Calculated properties

Nb3Ga–diamond (100) interface
functional: r2SCAN with HSE06 band edges
remark: this method failed its lab check
φBn: 3.64 eV
φBp: 1.65 eV

PdGa–Si (100) interface
functional: r2SCAN with HSE06 band edges
remark: this method failed its lab check
φBn: 0.63 eV
φBp: 0.49 eV

VIr–Si (100) interface
functional: r2SCAN with HSE06 band edges
remark: this method failed its lab check
φBn: 0.57 eV
φBp: 0.55 eV

PdGe–InGaAs2 (110) interface
functional: r2SCAN with HSE06 band edges
remark: this method failed a lab check: a barrier's change between two contacts on one III–V crystal; this method failed a lab check: a barrier's change between two nitrides or other such compounds on Si or Ge
φBn: 0.03 eV
φBp: 0.48 eV